Calculated properties

Crystal & Symmetry & Case & Method & Result \\
\hline
tetragonal LaRuSi & P4/nmm & - & SCAN & density of states within about 0.4 eV of the Fermi level 0.625 states/eV per atom \\
Ca2ZnN2 & I4/mmm & neutral H interstitial, 25-atom cell & DFT (PBEsol) & largest shift of a host atom 0.211 Å \\